compound, symmetry, experiment, theory, remark, result
wurtzite-derived ZnSiN2, -, -, "HSE06 with spin-orbit coupling where it matters, averaged at 300 K, over all directions", -, average hole effective mass (HSE06) 1.30 m_0
KErS2 (10-14) on top of trigonal SiO2 (10-10), -, -, r²SCAN+rVV10 with HSE06 band edges, 4f levels left out, band offset VBM(film) − VBM(substrate) 2.16 eV; band offset CBM(film) − CBM(substrate) -2.50 eV
Ni(111) on ThO2(111) (fluorite structure), -, "Ni on ThO2: work of adhesion = 1.1 J/m² (1473 K, solid metal, equilibrium particle profile)", r²SCAN+rVV10, this method failed a lab check: a work of adhesion's change between two substrates, "interfacial work of separation 1.33 J/m²; effective work of adhesion min(W_sep, 2γ_metal) 1.33 J/m²; wetting angle θ 117 deg"
t-HfO2 (001)/Si (100) stack, -, -, r²SCAN+rVV10, -, interfacial work of separation 1.22 J/m²; shortest film–substrate distance 1.73 Å; interface dipole -0.574 eV
Cu2Cl(OH)3 homobilayer, -, -, r²SCAN+rVV10, this method failed a lab check: normal stiffness, interfacial normal stiffness 137 GPa/nm
"RbBr (100) on top of CuInSe2 (110), lattice match 2", -, -, r²SCAN+rVV10 with HSE06 band edges, -, band offset VBM(film) − VBM(substrate) -2.21 eV; band offset CBM(film) − CBM(substrate) 2.40 eV
MgPSe3 (0001)/SnO2 (101) stack, -, -, r²SCAN+rVV10, -, interfacial work of separation 0.366 J/m²; shortest film–substrate distance 1.66 Å; interface dipole -0.314 eV
P63/mmc Tl(10-11) on P-62m SrAs(10-10), -, -, r²SCAN+rVV10 with HSE06 band edges, this method failed a lab check: a barrier's change between two metals on one substrate, Schottky barrier height for electrons -0.0416 eV; Schottky barrier height for holes 0.613 eV
"Cu2ZnGeS4 (110)/t-ZrO2 (100) stack, lattice match 3", -, -, r²SCAN+rVV10, -, interfacial work of separation 0.836 J/m²; shortest film–substrate distance 1.96 Å; interface dipole 1.10 eV
TaS2 (0001)/CaMoO4 (101) stack, -, -, r²SCAN+rVV10, -, shortest film–substrate distance 2.83 Å; interface dipole 0.146 eV
"junction between InxAl1−xP (x = 0.875) and AlxGa1−xAs (x = 0.375), coherently strained to (001)-oriented GaAs", -, -, HSE06 + SOC, -, band offset CBM(second layer) − CBM(first layer) 0.308 eV; band offset VBM(first layer) − VBM(second layer) -0.211 eV; calculated Eg(first layer) 1.72 eV; calculated Eg(second layer) 1.81 eV
LaOCl (001) on top of K2S (110), -, -, r²SCAN+rVV10 with HSE06 band edges, -, band offset VBM(film) − VBM(substrate) -2.47 eV; band offset CBM(film) − CBM(substrate) -0.221 eV
"LiZnN (110) on top of AlInP2 (112) [zincblende (110)], lattice match 2", -, -, r²SCAN+rVV10 with HSE06 band edges, -, band offset VBM(film) − VBM(substrate) 0.822 eV; band offset CBM(film) − CBM(substrate) 0.534 eV
hexagonal C (0001)/SrCl2 (111) contact, -, -, r²SCAN+rVV10 with HSE06 band edges, this method failed a lab check: a barrier's change between two metals on one substrate, Schottky barrier height for electrons 2.95 eV; Schottky barrier height for holes 3.70 eV
PrAlO3 (01-12)/Sr2Sn (100) stack, -, -, r²SCAN+rVV10, -, shortest film–substrate distance 2.49 Å
"Sb2Te2Se (0001) on top of Ge (111), lattice match 2", -, -, r²SCAN+rVV10 with HSE06 band edges, -, band offset VBM(film) − VBM(substrate) -0.257 eV; band offset CBM(film) − CBM(substrate) -0.721 eV
Pbam Bi2Al4O9(100) on P213 ZrOS(110), -, -, r²SCAN+rVV10, -, interfacial work of separation 0.771 J/m²; shortest film–substrate distance 2.00 Å; interface dipole -1.17 eV
Cu2ZnGeSe4 (103) on top of K3P (10-10), -, -, r²SCAN+rVV10 with HSE06 band edges, -, band offset VBM(film) − VBM(substrate) -0.494 eV; band offset CBM(film) − CBM(substrate) -0.571 eV
Ti4O5 (101)/CuBS2 (101) stack, -, -, r²SCAN+rVV10, -, shortest film–substrate distance 2.15 Å; interface dipole -1.17 eV
MnAl3, P63/mmc, -, r²SCAN, -, volume per atom 15.4 Å3/atom
InPS4 (100) on top of monoclinic Al2O3 (100), -, -, r²SCAN+rVV10 with HSE06 band edges, -, band offset VBM(film) − VBM(substrate) 0.294 eV; band offset CBM(film) − CBM(substrate) -2.88 eV
WTeSe/GaSe heterobilayer, -, -, HSE06 with r²SCAN's spin-orbit shift, -, calculated Eg(bottom layer) 2.98 eV; calculated Eg(top layer) 1.49 eV
"Ag (100)/Ca4Al6O13 (100) stack, lattice match 2", -, -, r²SCAN+rVV10, -, shortest film–substrate distance 2.25 Å; interface dipole 2.10 eV
hexagonal YSi2 (11-20)/Ag3PS4 (100) contact, -, -, r²SCAN+rVV10 with HSE06 band edges, this method failed a lab check: a barrier's change between two metals on one substrate, Schottky barrier height for electrons 0.367 eV; Schottky barrier height for holes 1.93 eV